{"formula": "K2LiInAs2", "sg": "Cmce", "case": "(010) surface, 7.8 Å film", "xc": "HSEsol", "computed band gap [eV]": 1.0}